Relaxed structures from a DFT study of a regular Si-O bond near the interface of nitrided SiO2 on Si(001)

They can include metastable forms and reference structures, such as a clean host or a free molecule. Learned potentials proposed many of the starting structures, and made any amorphous part.

A reaction's end (FH6N9O79Si169), relaxed in r2SCAN:
264
Lattice="12.1738 0 0 0 12.1738 0 0.1774 0.0424 29.7856" pbc="T T T"
O 0.748 5.768 0.127
O 4.865 9.845 0.165
O 7.218 2.594 0.307
Si 10.701 11.716 0.334
Si 1.617 0.286 0.368
Si 8.768 3.046 0.556
O 1.287 3.409 0.643
Si 4.034 5.38 0.55
Si 10.767 7.88 0.593
Si 6.363 10.362 0.608
Si 5.785 1.913 0.665
Si 8.488 6.992 0.728
Si 3.418 9.278 0.719
Si 0.076 6.34 1.554
Si 9.794 1.256 1.733
Si 1.413 2.207 1.748
Si 10.944 9.872 1.811
Si 4.856 3.662 1.902
Si 8.614 4.962 1.886
Si 3.758 7.289 1.872
Si 7.35 8.642 1.903
Si 6.106 0.034 2
Si 2.422 10.934 1.967
Si 11.645 1.84 3.101
Si 10.562 5.441 3.09
Si 1.84 6.755 3.12
Si 8.029 0.615 3.216
Si 6.739 4.322 3.197
Si 5.557 7.917 3.241
Si 9.166 9.284 3.246
Si 0.597 10.301 3.246
Si 3.08 2.969 3.25
Si 4.244 11.641 3.299
Si 9.857 7.327 4.446
Si 0.037 0.025 4.531
Si 7.38 2.474 4.533
Si 11.056 3.649 4.521
Si 2.43 4.883 4.484
Si 6.149 6.105 4.6
Si 1.253 8.505 4.586
Si 4.899 9.759 4.569
Si 3.702 1.245 4.688
Si 8.579 11.027 4.66
Si 5.575 1.861 5.95
Si 9.208 3.08 5.89
Si 0.662 4.278 5.912
Si 4.27 5.488 5.881
Si 8.027 6.722 5.869
Si 11.603 7.918 5.92
Si 3.087 9.134 5.928
Si 6.724 10.379 5.94
Si 1.838 0.621 5.954
Si 10.43 11.613 5.961
Si 6.141 0.023 7.307
Si 9.805 1.269 7.287
Si 1.262 2.47 7.293
Si 4.917 3.691 7.277
Si 8.602 4.909 7.263
Si 0.047 6.101 7.279
Si 3.693 7.302 7.277
Si 7.375 8.534 7.256
Si 11.02 9.753 7.287
Si 2.472 10.957 7.287
Si 7.984 0.629 8.638
Si 3.094 3.072 8.646
Si 6.752 4.315 8.622
Si 10.408 5.516 8.649
Si 1.871 6.709 8.649
Si 5.538 7.915 8.618
Si 9.183 9.151 8.637
Si 4.3 11.581 8.641
Si 11.618 1.871 8.657
Si 0.669 10.339 8.659
Si 0.061 0.015 9.98
Si 3.684 1.234 9.989
Si 7.367 2.47 9.962
Si 11.03 3.706 10.006
Si 2.506 4.903 10.026
Si 6.151 6.125 10.021
Si 9.788 7.336 10.02
Si 1.261 8.516 10.036
Si 4.902 9.737 9.986
Si 8.578 10.971 9.998
Si 5.529 1.857 11.297
Si 9.191 3.096 11.322
Si 6.731 10.348 11.331
Si 10.423 11.572 11.335
Si 1.871 0.608 11.364
Si 0.681 4.29 11.381
Si 4.327 5.545 11.404
Si 7.972 6.723 11.399
Si 11.6 7.934 11.405
Si 3.086 9.13 11.392
Si 9.838 1.263 12.621
Si 6.083 12.187 12.633
Si 1.311 2.447 12.714
Si 4.986 3.679 12.679
Si 8.587 4.875 12.745
Si 7.341 8.557 12.746
Si 2.424 10.944 12.748
Si 12.217 6.096 12.756
Si 3.711 7.362 12.827
Si 10.997 9.781 12.761
Si 7.959 0.665 13.854
Si 11.648 1.82 14.041
Si 3.188 3.06 14.018
Si 4.271 11.563 14.038
Si 6.771 4.254 14.112
Si 10.415 5.423 14.126
Si 1.828 6.737 14.144
Si 9.159 9.188 14.1
Si 5.567 7.982 14.197
Si 0.612 10.36 14.193
Si 8.527 11.137 15.308
Si 3.759 1.233 15.382
Si 7.41 2.364 15.362
Si 2.523 4.846 15.368
Si 9.785 7.294 15.377
Si 12.187 0.056 15.529
Si 11.043 3.573 15.491
Si 6.164 6.051 15.497
Si 1.178 8.526 15.595
Si 4.962 9.889 15.552
Si 5.757 1.287 16.628
Si 1.866 0.923 16.737
Si 9.366 2.419 16.674
Si 0.88 3.873 16.709
Si 4.171 5.824 16.728
Si 7.928 6.977 16.729
Si 6.621 11.228 16.702
Si 10.115 12.183 16.694
Si 3.186 8.894 16.796
Si 11.378 8.072 16.885
H 10.793 9.441 16.943
O 3.713 7.364 17.038
O 7.241 8.49 17.025
O 1.392 2.41 17.282
H 5.58 1.849 17.993
O 0.725 4.892 17.971
O 2.332 12.158 18.006
O 9.023 3.223 18.109
O 4.231 5.17 18.227
N 9.963 11.35 18.243
N 3.007 9.492 18.444
O 0.415 10.481 18.377
N 7.185 10.806 18.365
Si 7.048 9.103 18.534
Si 1.952 10.801 18.811
Si 8.414 6.686 19.023
O 5.57 8.727 19.045
Si 8.476 11.671 19.103
Si 11.195 7.468 19.241
Si 11.198 10.583 19.208
O 8.191 1.099 19.287
O 8.15 8.281 19.411
Si 8.381 2.701 19.509
Si 0.841 5.225 19.548
O 7.144 5.849 19.553
Si 4.064 8.73 19.592
Si 3.808 5.589 19.742
N 9.954 6.203 19.673
O 0.433 6.794 19.732
O 6.906 3.293 19.884
O 3.7 7.196 19.957
N 10.972 9.021 20.047
O 2.342 4.977 20.088
O 11.885 4.343 20.302
O 1.968 11.027 20.412
O 11.353 11.704 20.392
Si 6.549 4.734 20.551
O 8.779 11.159 20.613
Si 10.365 4.798 20.705
O 4.949 4.929 20.686
N 9.395 3.299 20.797
O 4.058 9.627 20.976
Si 10.1 11.676 21.428
Si 2.901 10.583 21.648
H 5.641 9.626 21.658
Si 10.729 9.011 21.785
O 7.342 4.985 21.944
F 6.538 9.63 21.929
O 9.845 0.901 22.099
O 10.481 5.345 22.248
O 9.419 8.186 22.233
Si 9.312 2.399 22.311
O 3.474 11.938 22.301
O 10.495 10.494 22.43
O 12.034 8.462 22.581
O 2.163 9.692 22.756
O 7.845 2.232 23.023
O 5.836 0.52 23.074
O 10.375 3.014 23.345
Si 7.05 5.632 23.397
Si 10.983 4.494 23.538
O 5.451 5.517 23.474
Si 4.306 0.322 23.561
O 0.418 4.445 23.61
O 7.44 7.191 23.567
Si 0.935 9.099 23.612
Si 8.735 8.165 23.713
Si 6.984 1.227 23.979
O 2.895 5.235 23.998
O 3.843 1.772 24.155
O 8.405 9.641 24.317
O 7.787 4.75 24.54
O 0.367 10.279 24.548
O 7.913 0.071 24.569
Si 4.367 5.428 24.637
H 9.673 7.532 24.637
O 1.417 7.909 24.591
Si 1.571 4.639 24.714
O 4.155 11.394 24.738
O 10.369 5.038 24.926
O 10.288 11.461 25.081
O 6.181 1.958 25.228
Si 8.734 10.994 25.15
Si 4.625 2.458 25.435
O 1.873 3.29 25.545
O 4.653 4.081 25.494
O 4.503 6.79 25.499
Si 8.971 4.628 25.646
Si 11.659 10.916 25.729
O 1.106 5.651 25.863
O 5.356 9.386 25.893
Si 0.888 7.222 25.959
Si 4.357 10.651 26.143
O 11.489 7.422 26.228
O 9.057 3.128 26.253
Si 5.253 7.859 26.462
O 0.356 12.043 26.488
O 2.973 10.006 26.711
O 8.368 10.763 26.707
O 6.726 7.346 26.802
N 3.77 2.041 26.895
O 8.699 5.636 26.857
O 11.25 9.87 26.883
Si 2.286 2.928 27.072
O 1.681 7.787 27.233
O 9.203 8.187 27.247
O 4.854 11.745 27.248
Si 10.8 8.396 27.312
O 10.797 1.478 27.478
Si 8.136 6.999 27.485
Si 9.396 2.258 27.585
O 1.153 2.014 27.733
Si 2.857 8.742 27.731
Si 12.244 0.835 27.76
H 7.267 1.341 27.792
O 4.282 7.954 27.761
N 8.232 1.044 27.859
Si 4.21 0.844 28.045
O 2.336 4.24 28.048
Si 8.444 11.544 28.122
O 9.541 3.308 28.833
O 11.335 8.098 28.795
O 9.866 11.321 28.897
O 2.949 0.41 28.971
O 5.348 1.48 29.006
O 7.297 10.847 29.026
O 7.928 6.789 29.061
H 5.119 5.62 29.175
O 2.555 9.193 29.24
N 0.215 0.1 29.344
Si 2.092 4.697 29.603

A reaction's end (FH6N9O79Si169), relaxed in r2SCAN:
264
Lattice="12.1738 0 0 0 12.1738 0 0.1774 0.0424 29.7856" pbc="T T T"
O 0.745 5.761 0.133
O 4.864 9.845 0.167
O 7.217 2.588 0.303
Si 10.7 11.716 0.337
Si 1.617 0.282 0.372
Si 8.766 3.043 0.56
O 1.292 3.401 0.635
Si 4.033 5.378 0.552
Si 10.772 7.877 0.594
Si 6.361 10.362 0.611
Si 5.784 1.908 0.667
Si 8.491 6.993 0.725
Si 3.417 9.274 0.719
Si 0.075 6.335 1.56
Si 9.793 1.255 1.736
Si 1.413 2.204 1.748
Si 10.944 9.871 1.811
Si 4.854 3.659 1.902
Si 8.61 4.962 1.884
Si 3.756 7.287 1.874
Si 7.349 8.639 1.902
Si 6.105 0.033 2.004
Si 2.42 10.929 1.968
Si 11.644 1.84 3.102
Si 10.557 5.439 3.091
Si 1.838 6.753 3.124
Si 8.027 0.614 3.22
Si 6.737 4.322 3.197
Si 5.556 7.916 3.242
Si 9.164 9.282 3.246
Si 0.595 10.3 3.248
Si 3.078 2.968 3.251
Si 4.24 11.639 3.3
Si 9.854 7.325 4.447
Si 0.034 0.025 4.531
Si 7.377 2.474 4.534
Si 11.053 3.648 4.523
Si 2.428 4.882 4.487
Si 6.145 6.104 4.601
Si 1.25 8.504 4.588
Si 4.897 9.757 4.57
Si 3.698 1.244 4.689
Si 8.577 11.025 4.661
Si 5.571 1.86 5.95
Si 9.204 3.08 5.892
Si 0.658 4.278 5.913
Si 4.267 5.488 5.883
Si 8.023 6.722 5.87
Si 11.599 7.917 5.921
Si 3.084 9.134 5.929
Si 6.72 10.379 5.942
Si 1.834 0.621 5.955
Si 10.427 11.612 5.962
Si 6.136 0.023 7.308
Si 9.8 1.268 7.287
Si 1.256 2.47 7.294
Si 4.912 3.69 7.277
Si 8.597 4.908 7.264
Si 12.216 6.101 7.28
Si 3.688 7.302 7.279
Si 7.37 8.533 7.257
Si 11.015 9.752 7.288
Si 2.468 10.957 7.288
Si 7.978 0.63 8.638
Si 3.089 3.072 8.647
Si 6.747 4.316 8.623
Si 10.402 5.516 8.65
Si 5.532 7.916 8.62
Si 9.178 9.152 8.638
Si 4.295 11.582 8.643
Si 11.613 1.871 8.657
Si 1.865 6.709 8.651
Si 0.664 10.339 8.66
Si 12.228 0.015 9.98
Si 3.677 1.234 9.991
Si 7.36 2.47 9.963
Si 11.022 3.706 10.007
Si 2.501 4.903 10.026
Si 6.144 6.125 10.023
Si 9.781 7.336 10.022
Si 1.254 8.516 10.038
Si 4.895 9.737 9.989
Si 8.57 10.972 9.999
Si 5.522 1.858 11.298
Si 9.183 3.098 11.323
Si 6.724 10.349 11.333
Si 10.415 11.575 11.334
Si 1.862 0.609 11.365
Si 0.675 4.289 11.38
Si 4.319 5.546 11.406
Si 7.965 6.725 11.4
Si 11.593 7.934 11.407
Si 3.079 9.131 11.394
Si 9.829 1.265 12.622
Si 6.074 12.188 12.634
Si 1.3 2.447 12.716
Si 4.978 3.681 12.681
Si 8.578 4.876 12.746
Si 7.332 8.558 12.748
Si 2.414 10.945 12.749
Si 12.213 6.095 12.754
Si 3.703 7.363 12.83
Si 10.987 9.784 12.759
Si 7.95 0.667 13.855
Si 11.635 1.823 14.046
Si 3.178 3.06 14.017
Si 4.261 11.564 14.039
Si 6.761 4.259 14.115
Si 10.411 5.419 14.121
Si 1.819 6.739 14.147
Si 9.151 9.19 14.099
Si 5.558 7.986 14.2
Si 0.599 10.364 14.193
Si 8.514 11.138 15.309
Si 3.745 1.234 15.381
Si 7.398 2.366 15.361
Si 2.516 4.846 15.367
Si 9.789 7.292 15.366
Si 12.172 0.057 15.532
Si 11.03 3.575 15.498
Si 6.155 6.057 15.501
Si 1.167 8.532 15.593
Si 4.946 9.89 15.556
Si 5.743 1.291 16.627
Si 1.852 0.926 16.738
Si 9.348 2.419 16.682
Si 0.871 3.878 16.71
Si 4.159 5.828 16.73
Si 7.935 6.981 16.714
Si 6.604 11.232 16.701
Si 10.098 12.183 16.699
Si 3.167 8.901 16.805
Si 11.369 8.074 16.884
H 10.774 9.438 16.946
O 3.679 7.362 17.014
O 7.279 8.507 16.997
O 1.379 2.414 17.281
H 5.57 1.856 17.992
O 0.72 4.899 17.972
O 2.314 12.163 18.005
O 8.994 3.217 18.118
O 4.221 5.18 18.23
N 9.943 11.345 18.249
N 2.98 9.496 18.443
O 0.395 10.489 18.379
N 7.167 10.804 18.362
Si 7.025 9.096 18.506
Si 1.935 10.806 18.816
O 5.525 8.729 18.934
Si 8.402 6.681 19.011
Si 8.455 11.662 19.105
Si 11.183 7.465 19.241
Si 11.182 10.583 19.21
O 8.181 1.09 19.305
O 8.107 8.27 19.412
Si 8.36 2.694 19.522
Si 0.837 5.228 19.549
O 7.155 5.793 19.503
Si 4.063 8.751 19.6
Si 3.799 5.612 19.744
N 9.94 6.206 19.678
O 0.418 6.795 19.738
O 6.886 3.272 19.92
O 3.669 7.213 19.934
O 2.336 4.984 20.093
N 10.956 9.018 20.053
O 11.876 4.343 20.297
O 1.937 11.056 20.414
O 11.32 11.701 20.4
Si 6.535 4.737 20.543
O 8.742 11.14 20.621
Si 10.356 4.796 20.703
O 4.941 4.942 20.686
N 9.387 3.294 20.803
O 4.044 9.675 20.936
Si 10.068 11.665 21.431
F 5.984 7.767 21.491
Si 2.911 10.605 21.623
Si 10.744 9.011 21.789
O 7.353 5.001 21.929
O 9.805 0.886 22.106
Si 9.307 2.396 22.316
O 10.484 5.333 22.254
H 6.474 7.81 22.292
O 9.453 8.16 22.273
O 3.465 11.969 22.292
O 10.467 10.485 22.436
O 12.056 8.479 22.581
O 2.179 9.726 22.756
O 5.843 0.512 23.08
O 7.847 2.243 23.051
O 10.389 2.998 23.341
Si 7.071 5.61 23.392
Si 11.008 4.473 23.529
O 5.481 5.495 23.5
O 7.439 7.208 23.547
Si 4.303 0.327 23.551
O 0.444 4.423 23.588
Si 0.965 9.117 23.607
Si 8.785 8.139 23.755
Si 6.988 1.219 23.989
O 2.918 5.225 24.003
O 3.857 1.779 24.157
O 8.424 9.616 24.332
O 7.845 4.775 24.533
O 7.916 0.046 24.557
O 1.447 7.921 24.582
O 0.376 10.278 24.556
Si 1.585 4.631 24.703
Si 4.384 5.418 24.653
H 9.665 7.458 24.693
O 4.155 11.398 24.731
O 10.417 5.018 24.931
O 10.296 11.452 25.091
O 6.189 1.944 25.244
Si 8.746 10.987 25.161
Si 4.632 2.451 25.446
O 1.881 3.289 25.547
O 4.669 4.074 25.515
O 4.525 6.788 25.5
Si 9.016 4.628 25.652
Si 11.675 10.919 25.738
O 1.101 5.653 25.835
Si 0.91 7.226 25.942
O 5.366 9.388 25.877
Si 4.359 10.65 26.133
O 11.513 7.448 26.214
O 9.069 3.13 26.256
Si 5.274 7.863 26.458
O 0.368 12.055 26.487
O 2.981 9.994 26.701
O 8.368 10.757 26.713
O 6.756 7.355 26.777
N 3.77 2.035 26.901
O 8.736 5.647 26.853
O 11.273 9.883 26.904
Si 2.289 2.929 27.076
O 1.713 7.764 27.224
O 9.228 8.194 27.244
O 4.853 11.739 27.244
Si 10.826 8.403 27.317
O 10.799 1.474 27.481
Si 8.159 7.007 27.48
Si 9.4 2.255 27.59
O 1.153 2.022 27.74
Si 2.875 8.733 27.727
Si 12.25 0.838 27.765
H 7.268 1.342 27.794
O 4.311 7.96 27.761
N 8.233 1.042 27.853
Si 4.209 0.836 28.048
O 2.338 4.246 28.046
Si 8.443 11.544 28.127
O 9.541 3.305 28.835
O 11.355 8.085 28.796
O 9.863 11.32 28.901
O 2.947 0.401 28.97
O 5.348 1.469 29.008
O 7.293 10.849 29.027
O 7.936 6.797 29.052
H 5.118 5.62 29.176
O 2.563 9.184 29.232
N 0.215 0.099 29.346
Si 2.092 4.696 29.604

A reaction's end (FH6N9O79Si169), relaxed in r2SCAN:
264
Lattice="12.1738 0 0 0 12.1738 0 0.1774 0.0424 29.7856" pbc="T T T"
O 0.75 5.764 0.13
O 4.861 9.845 0.166
O 7.217 2.593 0.304
Si 10.701 11.724 0.34
Si 1.617 0.29 0.372
Si 8.767 3.049 0.556
O 1.298 3.404 0.634
Si 4.038 5.383 0.551
Si 10.769 7.876 0.593
Si 6.358 10.364 0.612
Si 5.783 1.915 0.665
Si 8.488 6.995 0.726
Si 3.416 9.275 0.723
Si 0.078 6.337 1.556
Si 9.794 1.262 1.737
Si 1.415 2.21 1.749
Si 10.947 9.873 1.807
Si 4.856 3.664 1.903
Si 8.612 4.965 1.885
Si 3.759 7.289 1.876
Si 7.349 8.644 1.903
Si 6.103 0.038 2.002
Si 2.421 10.934 1.966
Si 11.645 1.845 3.102
Si 10.561 5.441 3.09
Si 1.84 6.755 3.123
Si 8.027 0.618 3.217
Si 6.74 4.324 3.198
Si 5.559 7.919 3.244
Si 9.167 9.285 3.244
Si 0.597 10.303 3.245
Si 3.081 2.972 3.252
Si 4.241 11.643 3.3
Si 9.858 7.328 4.445
Si 0.036 0.028 4.529
Si 7.379 2.476 4.534
Si 11.056 3.651 4.524
Si 2.43 4.885 4.487
Si 6.149 6.106 4.601
Si 1.253 8.507 4.586
Si 4.899 9.761 4.569
Si 3.701 1.247 4.689
Si 8.58 11.028 4.658
Si 5.574 1.862 5.95
Si 9.207 3.081 5.891
Si 0.662 4.28 5.914
Si 4.27 5.49 5.882
Si 8.027 6.723 5.869
Si 11.602 7.919 5.919
Si 3.087 9.136 5.928
Si 6.724 10.381 5.939
Si 1.837 0.623 5.954
Si 10.43 11.615 5.959
Si 6.141 0.025 7.307
Si 9.804 1.27 7.286
Si 1.261 2.471 7.293
Si 4.916 3.693 7.277
Si 8.601 4.91 7.263
Si 0.046 6.103 7.279
Si 3.692 7.304 7.277
Si 7.375 8.535 7.255
Si 11.02 9.754 7.285
Si 2.472 10.959 7.287
Si 7.983 0.631 8.637
Si 3.093 3.073 8.646
Si 6.752 4.316 8.622
Si 10.408 5.517 8.648
Si 1.87 6.71 8.649
Si 5.538 7.917 8.617
Si 9.183 9.152 8.636
Si 4.3 11.583 8.641
Si 11.618 1.871 8.656
Si 0.669 10.34 8.658
Si 0.06 0.015 9.979
Si 3.684 1.235 9.988
Si 7.367 2.471 9.961
Si 11.029 3.706 10.005
Si 2.506 4.905 10.025
Si 6.15 6.126 10.021
Si 9.787 7.337 10.019
Si 1.26 8.517 10.036
Si 4.902 9.738 9.986
Si 8.577 10.972 9.997
Si 5.528 1.858 11.297
Si 9.191 3.097 11.321
Si 6.731 10.349 11.33
Si 10.422 11.572 11.334
Si 1.87 0.607 11.362
Si 0.68 4.29 11.379
Si 4.326 5.546 11.403
Si 7.971 6.725 11.397
Si 11.599 7.935 11.404
Si 3.086 9.13 11.391
Si 9.837 1.264 12.619
Si 6.082 12.188 12.632
Si 1.31 2.447 12.71
Si 4.986 3.681 12.678
Si 8.586 4.876 12.743
Si 7.34 8.558 12.745
Si 2.424 10.944 12.747
Si 12.216 6.097 12.753
Si 3.71 7.362 12.827
Si 10.996 9.781 12.759
Si 7.958 0.665 13.853
Si 11.647 1.82 14.037
Si 3.187 3.059 14.013
Si 4.27 11.562 14.037
Si 6.771 4.256 14.111
Si 10.414 5.423 14.124
Si 1.826 6.737 14.142
Si 9.158 9.188 14.099
Si 5.567 7.984 14.197
Si 0.611 10.359 14.191
Si 8.525 11.137 15.306
Si 3.757 1.234 15.377
Si 7.408 2.365 15.36
Si 2.521 4.845 15.363
Si 9.785 7.293 15.377
Si 12.187 0.056 15.525
Si 11.042 3.572 15.486
Si 6.165 6.053 15.497
Si 1.179 8.526 15.593
Si 4.959 9.888 15.553
Si 5.754 1.288 16.625
Si 1.866 0.923 16.733
Si 9.366 2.418 16.671
Si 0.878 3.872 16.706
Si 4.169 5.82 16.721
Si 7.929 6.981 16.729
Si 6.618 11.229 16.7
Si 10.115 12.183 16.69
Si 3.184 8.892 16.8
Si 11.378 8.073 16.884
H 10.79 9.441 16.942
O 3.706 7.358 17.026
O 7.249 8.496 17.024
O 1.39 2.409 17.278
H 5.578 1.851 17.99
O 0.716 4.892 17.967
O 2.335 12.155 17.997
O 9.025 3.222 18.107
O 4.228 5.156 18.216
N 9.964 11.35 18.241
N 3.002 9.488 18.441
O 0.416 10.484 18.372
N 7.184 10.808 18.363
Si 7.037 9.104 18.533
Si 1.955 10.801 18.811
Si 8.41 6.692 19.025
O 5.559 8.726 19.028
Si 8.477 11.67 19.097
Si 11.195 7.47 19.241
Si 11.202 10.586 19.205
O 8.192 1.098 19.287
O 8.136 8.284 19.42
Si 8.381 2.7 19.504
Si 0.838 5.223 19.543
O 7.142 5.845 19.549
Si 4.061 8.729 19.605
Si 3.805 5.582 19.73
N 9.95 6.209 19.676
O 0.43 6.792 19.731
O 6.904 3.289 19.881
O 3.7 7.183 19.935
N 10.974 9.024 20.049
O 2.338 4.967 20.079
O 11.88 4.344 20.299
O 1.96 11.054 20.408
O 11.351 11.71 20.388
Si 6.543 4.731 20.544
O 8.777 11.164 20.611
Si 10.361 4.802 20.703
O 4.944 4.918 20.678
N 9.39 3.3 20.796
O 4.004 9.599 20.969
Si 10.102 11.679 21.424
Si 2.901 10.575 21.632
Si 10.734 9.017 21.786
O 7.336 4.982 21.939
O 9.839 0.901 22.098
O 10.479 5.343 22.25
O 9.422 8.192 22.234
F 6.528 10.143 22.192
Si 9.305 2.4 22.306
O 3.49 11.935 22.287
O 10.496 10.5 22.43
H 6.405 11.042 22.422
O 12.032 8.463 22.59
O 2.141 9.734 22.767
O 7.833 2.216 23.018
O 5.855 0.449 23.097
O 10.358 3.015 23.351
Si 7.047 5.641 23.387
Si 10.981 4.49 23.538
O 5.449 5.523 23.47
O 7.433 7.203 23.545
Si 4.289 0.306 23.563
O 0.416 4.43 23.604
Si 0.936 9.104 23.617
Si 8.746 8.15 23.716
Si 6.999 1.215 23.996
O 2.894 5.235 24
O 3.87 1.776 24.129
O 8.443 9.62 24.35
O 7.792 4.764 24.531
O 7.927 0.049 24.56
Si 4.368 5.428 24.634
H 9.669 7.483 24.629
O 1.433 7.908 24.584
O 0.36 10.261 24.575
Si 1.568 4.637 24.708
O 4.124 11.402 24.753
O 10.375 5.035 24.929
O 10.299 11.469 25.105
O 6.183 1.94 25.228
Si 8.754 10.982 25.169
Si 4.627 2.456 25.43
O 1.88 3.29 25.54
O 4.664 4.075 25.483
O 4.507 6.783 25.506
Si 8.971 4.633 25.642
Si 11.667 10.917 25.753
O 1.089 5.649 25.852
Si 0.894 7.223 25.949
O 5.345 9.389 25.887
O 11.498 7.448 26.212
Si 4.343 10.648 26.152
O 9.048 3.133 26.251
Si 5.254 7.862 26.46
O 0.368 12.05 26.498
O 2.964 10.002 26.724
O 8.366 10.766 26.72
O 6.733 7.361 26.794
N 3.769 2.036 26.885
O 8.698 5.642 26.854
O 11.255 9.883 26.918
Si 2.288 2.932 27.069
O 1.691 7.77 27.23
O 9.211 8.19 27.244
Si 10.808 8.399 27.316
O 4.85 11.742 27.252
O 10.797 1.484 27.474
Si 8.14 7.007 27.482
Si 9.395 2.264 27.584
O 1.151 2.027 27.734
Si 2.857 8.731 27.737
Si 12.245 0.845 27.765
H 7.265 1.352 27.81
O 4.289 7.955 27.763
N 8.231 1.05 27.858
Si 4.208 0.845 28.045
O 2.346 4.245 28.043
Si 8.441 11.552 28.132
O 9.539 3.313 28.831
O 11.34 8.075 28.794
O 9.861 11.33 28.906
O 2.946 0.418 28.969
O 5.346 1.486 29.003
O 7.291 10.857 29.032
O 7.93 6.796 29.057
H 5.125 5.624 29.178
O 2.551 9.177 29.246
N 0.213 0.111 29.349
Si 2.098 4.698 29.601
